{"compound": "zircon-type LuVO4", "system": "+0.5% [110] uniaxial strain", "method": "r²SCAN", "mean electron mass [electron masses]": 1.18}
{"compound": "CuNiSbS3", "space_group": "P212121", "method": "GGA-PBEsol", "remark": "doubtful: the gap is so narrow that the bands may be inverted", "mean electron mass [electron masses]": 0.39}
{"compound": "MgCd2Te3", "space_group": "C2, no. 5", "system": "[100]–[010] shear strain: +4.5%", "method": "HISS+SOC", "mean electron mass [electron masses]": 0.12}
{"compound": "Be2Zn5S7", "space_group": "R3m, no. 160", "system": "+3% (0001) biaxial strain", "method": "HSE06", "mean electron mass [electron masses]": 0.25}
{"compound": "Ge2S3", "space_group": "Pnma, no. 62", "method": "rev-vdW-DF2", "remark": "doubtful: the gap is so narrow that the bands may be inverted", "mean electron mass [electron masses]": 0.67}
{"compound": "Au2AlGaO4", "space_group": "R-3m, no. 166", "method": "r2SCAN+D3(BJ)-ATM", "mean electron mass [electron masses]": 0.47}
{"compound": "C2H4N2S2", "space_group": "P2_1/c, no. 14", "method": "HSE06+D3(BJ)", "mean electron mass [electron masses]": 1.09}
{"compound": "NaCN", "space_group": "R3m", "method": "r²SCAN", "mean electron mass [electron masses]": 1.01}
{"compound": "C10H6B2F4N4", "space_group": "C2/m, no. 12", "system": "P = 4 GPa", "method": "LDA", "mean electron mass [electron masses]": 3.56}
{"compound": "C5H10N2O2", "space_group": "C2/c", "method": "rVV10", "mean electron mass [electron masses]": 1.31}
{"compound": "As2SO2", "space_group": "C2, no. 5", "system": "(001) in-plane biaxial strain of +4.5%, no out-of-plane cell relaxation", "method": "GLLB-SC", "mean electron mass [electron masses]": 1.03}
{"compound": "Na2BeGeP2", "space_group": "P3m1, no. 156", "method": "GGA-PBEsol", "mean electron mass [electron masses]": 0.38}
{"compound": "FrK2NbO4", "space_group": "I-42m, no. 121", "system": "[110]–[001] shear strain: +3%", "method": "HSE06", "mean electron mass [electron masses]": 0.51}
{"compound": "Sr5Bi2OSe", "space_group": "P4/mmm, no. 123", "method": "SG4", "mean electron mass [electron masses]": 0.16}
{"compound": "NaZn2AlSe4", "space_group": "I-42m", "method": "vdW-DF", "mean electron mass [electron masses]": 0.15}
{"compound": "C2H4N2O2", "space_group": "P2_1/c, no. 14", "system": "P = 3 GPa", "method": "LDA", "mean electron mass [electron masses]": 1.24}